At the PBEsol ΔSCF on HSE06 geometries level, a Si atom (bonded to 3 Si at 2.35 to 2.50 Å; 2.1 Å from the defect's centre; 3.7 Å into the Si from the interface) at a Si vacancy (charge 0; 4.8 Å into the Si from the interface) in a stack of model 3 of the SiO2/Si(001) interface (remark: atoms' shifts narrowly missed their lab check; one small model of the interface; the frozen core made Si's shifts 12% too large in test molecules) shows a core-level Si 2p binding-energy shift (relative to the same atom without the defect) of 0.10 eV, an initial-state part of the Si 2p shift (relative to the same atom without the defect) of 0.51 eV and a final-state (screening) part of the Si 2p shift (relative to the same atom without the defect) of -0.41 eV.